First-principles data

- MgAc2O4 (I4/mmm), (100) surface, 5.9 Å film: HISS E<sub>vac</sub> − E<sub>CBM</sub> 1.64 eV
- Rb<sub>3</sub>AuI<sub>2</sub> (100) (No. 139), 10.2 Å thick film: WC E<sub>vac</sub> − E<sub>CBM</sub> 1.69 eV
- PoHgSe<sub>2</sub> (No. 12), freestanding sheet, 4 layers thick: rVV10 E<sub>vac</sub> − E<sub>CBM</sub> 4.82 eV
- RbInP (010) (No. 12), 8.3 Å thick film: r2SCAN+rVV10+SOC E<sub>vac</sub> − E<sub>CBM</sub> 2.00 eV